First-principles data

| Crystal | Symmetry | Theory | Remark | ΔHf [eV per atom] | experimental value |
|---|---|---|---|---|---|
| CaCoNiGe2 | #119 | HSE06 | doubtful: it includes the strain energy of another functional's geometry | -0.5 | - |
| ordered Mg0.5Zn0.5CaO2 | #25 | HSE06+D3(BJ) | doubtful: it includes the strain energy of another functional's geometry | -2.5 | - |
| In4GeP2Te | I-42m | LDA | - | -0.1 | - |
| YCoFeGe2 | I-4m2 | OFR2 | - | -0.6 | - |
| MgHg4S3Se2 | R3m | MACE-MPA-0 (machine-learned potential) | - | -0.4 | - |
| Ag2TiS3 | #36 | PBEsol | - | -0.7 | - |
| Na2InH5 | P4/mmm | RPA@r2SCAN | doubtful: it includes the strain energy of another functional's geometry | 0.1 | - |
| Ga3AlNSb3 | #160 | HSE06 | doubtful: it includes the strain energy of another functional's geometry | 0.0 | - |
| Sc2CuInO5 | P3m1 | rev-vdW-DF2 | - | -2.4 | - |
| AgIn2F7 | #166 | r2SCAN | - | -2.4 | - |
| Y3Sc2GaN6 | #25 | SCAN | doubtful: it includes the strain energy of another functional's geometry | -1.7 | - |
| Mg2TiO4 | I-42d | PBEsol | - | -2.9 | Mg2TiO4 (Fd-3m): formation enthalpy = -2163.3 kJ/mol (298 K) |
| AgTi4 | #166 | RPA@r2SCAN | - | 0.1 | - |
| Ti5MoRu4 | #123 | LDA | doubtful: it includes the strain energy of another functional's geometry | -0.6 | - |
| TiPt2CoGe2 | #187 | MS1 | doubtful: it includes the strain energy of another functional's geometry | -0.3 | - |
| Cr5Cu | P4/mmm | PBEsol | - | 0.2 | - |
| LuZrSbO6 | #149 | r2SCAN | - | -2.9 | - |
| Pd3Cu3Ga2 | #47 | r2SCAN | - | -0.4 | - |
| Hf2Rh6C | #225 | PBEsol | - | -0.8 | - |
| NiPtAl12 | #2 | PET-OMat-S (machine-learned potential) | - | -0.2 | - |
| AlB2N2As | Fmm2 | RPA@r2SCAN | - | -0.5 | - |
| ScAuPd | #123 | r2SCAN | - | -0.9 | - |
| ordered Ga0.4Al0.6N | #12 | LDA | doubtful: it includes the strain energy of another functional's geometry | -1.3 | - |
| MgCdPbSnTe4 | #10 | AM05 | doubtful: it includes the strain energy of another functional's geometry | -0.4 | - |